HfO2 (Pca21, #29), magnesium replacing hafnium next to tantalum replacing hafnium; HSE06 hybrid DFT (remark: some electrons of Mg_Hf–Ta_Hf(-7) may be the host's own; Mg_Hf–Ta_Hf(-7) may not be converged; some electrons of Ta_Hf(-5) may be the host's own; Ta_Hf(-5) may not be converged); complex binding energy (positive if bound) for Fermi energy at the conduction band edge -1.38 eV